Relaxed structures from a DFT study of SiHCl3 adsorbed on Si-terminated TaSi2(10-12) precovered with 7.9 CH3O per nm²

They can include metastable forms and reference structures, such as a clean host or a free molecule. Learned potentials proposed many of the starting structures, and made any amorphous part.

A slab (C12H36O12Si60Ta27), relaxed in rev-vdW-DF2 with the first 45 atoms held:
147
Lattice="14.3049 0 0 -4.6427 10.6756 0 0 0 30" pbc="T T F"
Si 10.787 1.638 6
Si 6.519 2.264 6.038
Si -0.298 5.197 6
Si 9.74 5.822 6.038
Si 2.923 8.755 6
Si -1.344 9.381 6.038
Si 13.721 0.529 6.488
Si 2.636 4.087 6.488
Si 5.857 7.646 6.488
Ta 8.317 0.564 6.88
Si 4.068 1.101 6.86
Ta 11.538 4.123 6.88
Si 7.289 4.66 6.86
Ta 0.454 7.681 6.88
Si 10.509 8.218 6.86
Ta 0.257 3.004 7.31
Ta 3.478 6.563 7.31
Ta 6.698 10.121 7.31
Ta 1.67 0.107 7.74
Ta 4.891 3.665 7.74
Ta 8.112 7.224 7.74
Si 9.069 3.049 7.759
Si -2.015 6.607 7.759
Si 1.205 10.166 7.759
Si 12.182 1.921 8.132
Si 1.098 5.48 8.132
Si 4.319 9.038 8.132
Si 6.761 2.045 8.581
Si 2.493 2.671 8.62
Si 9.981 5.604 8.581
Si 5.714 6.229 8.62
Si -1.103 9.162 8.581
Si 8.935 9.788 8.62
Si 9.695 0.936 9.069
Si -1.389 4.494 9.069
Si 1.831 8.053 9.069
Si 0.042 1.508 9.442
Si 3.263 5.067 9.442
Si 6.483 8.625 9.442
Ta 4.291 0.971 9.461
Ta 7.512 4.53 9.461
Ta 10.733 8.088 9.461
Ta 10.536 3.411 9.891
Ta -0.548 6.97 9.891
Ta 2.672 10.528 9.891
Ta 11.953 0.497 10.3
Ta 0.863 4.066 10.294
Si 8.269 7.045 10.31
Ta 4.077 7.617 10.255
Si -2.825 10.546 10.306
Si 5.059 3.455 10.351
Si 8.149 2.324 10.694
Si 11.394 5.88 10.696
Si 0.289 9.435 10.701
Si 5.967 6.053 11.127
Si 2.694 2.45 11.238
Si 12.772 3.078 11.16
Si 9.192 9.582 11.212
Si 4.898 10.17 11.228
Si 1.693 6.621 11.275
Si 8.883 4.933 11.681
Si -2.214 8.48 11.733
Si 5.656 1.381 11.811
Ta 0.289 1.406 11.974
Ta 6.754 8.507 11.967
Si 10.326 1.904 12.085
Ta 3.531 4.963 12.069
Si -0.74 5.506 12.105
Si 2.423 9.015 12.128
Ta 3.287 0.221 12.397
Ta 6.508 3.879 12.519
Ta 9.742 7.368 12.451
Si 12.281 0.66 12.839
Ta 11.156 4.379 12.821
Si 4.377 7.904 12.849
Ta 7.993 0.825 12.911
Si 0.837 3.847 12.892
Ta 0.04 7.957 12.856
Si -3.728 9.83 13.244
Si 4.112 2.756 13.344
Si 7.377 6.315 13.269
Si 8.783 3.234 13.443
Si -2.315 6.713 13.522
Si 0.909 10.296 13.635
O 7.119 9.925 13.7
Si 13.003 2.775 13.815
Si 5.024 5.873 13.949
Si 2.091 5.373 14.143
O 3.312 1.533 14.299
O 5.475 3.125 14.403
O 8.672 6.811 14.398
O 1.367 6.921 14.504
O 8.562 0.359 14.68
O 9.827 3.938 14.651
O -1.393 7.597 14.71
H 1.416 2.123 14.965
H 2.422 8.639 15.022
H 8.494 9.323 15.143
C 7.46 9.698 15.08
O 5.745 0.022 15.272
C 2.327 1.641 15.342
O 13.299 2.233 15.411
C 2.076 7.714 15.491
H 6.756 8.958 15.477
O 2.248 4.654 15.644
O 4.836 5.853 15.621
H 7.38 10.646 15.632
H 2.073 0.622 15.666
H 10.662 2.341 15.715
H 10.167 6.134 15.654
C 9.14 6.523 15.71
C 5.893 2.99 15.762
H 4.498 9.398 15.77
H 6.409 2.029 15.9
C 10.107 3.276 15.89
H 2.948 7.162 15.866
H -0.755 9.928 15.863
C 4.151 10.439 15.911
H 6.573 3.825 15.987
H -0.513 6.176 15.971
C -1.18 7.049 16.016
H 6.561 6.94 16.105
H 2.746 2.226 16.173
H 8.496 5.772 16.193
H -1.194 4.127 16.291
H 9.136 7.456 16.302
H 1.398 7.943 16.324
C 0.132 10.44 16.271
H 5.015 3.059 16.424
H 9.159 3.055 16.408
H -2.147 6.748 16.449
H 9.573 0.315 16.471
C -0.856 3.099 16.521
H 10.719 3.951 16.505
H 3.222 10.427 16.51
C 5.641 6.543 16.561
H 4.453 0.711 16.734
H -0.733 7.825 16.653
H 0.201 3.142 16.827
C 2.16 5.016 16.999
H 5.077 7.388 16.996
H 0.581 9.812 17.063
H 1.272 5.636 17.215
H 3.062 5.559 17.326
H 12.853 2.716 17.368
H 5.919 5.854 17.377
H 2.081 4.093 17.599
